DFT results

crystal  symmetry  system  theory  remark  defect formation energy [eV]
Cd1 Cs2 Mg1 P2  P$\bar{4}$m2  neutral F interstitial, 24 atoms per supercell, pure elements as reference  SCAN+rVV10  doubtful: it includes the strain energy of another functional's geometry  -3.69
La4SnAsS2  P2/m  neutral La vacancy (next to 1 As, 3 S and 2 Sn), 32-atom cell, from the pure elements  r2SCAN+SOC  -  4.00